r2SCAN+rVV10 run on In₂BiPo₂ in P3̄m1 finished: E_form = -0.22 eV/atom
r2SCAN+U run on SrMnCl₄ in I4₁/a finished: density = 2.97 g/cm^3, energy above the lowest-energy combination of other phases = 16 meV per atom